First-principles data

Calculations on gallium(III) telluride (space group C2/m) with r²SCAN+rVV10 yield an occupied Te 5p band center relative to the valence band maximum of -2.64 eV.

Calculations on Al₄Pd₄Ca₃ (space group Immm) with r²SCAN yield a C_abs/V of a small sphere in water (400–700 nm) of 26 μm²/μm³ and a C_abs/V of a small sphere in water (700–1350 nm) of 5.2 μm²/μm³.

With r²SCAN, we obtain for Hf₂ScSi₂ (space group P4/mbm) a C_abs/V of a small sphere in water (400–700 nm) of 14 μm²/μm³ and a C_abs/V of a small sphere in water (700–1350 nm) of 5.3 μm²/μm³.

Calculations on NiYb (space group Pnma) with r²SCAN yield a mean atoms-in-molecules (AIM) charge on Yb of 1.23 e and a mean atoms-in-molecules (AIM) charge on Ni of -1.23 e.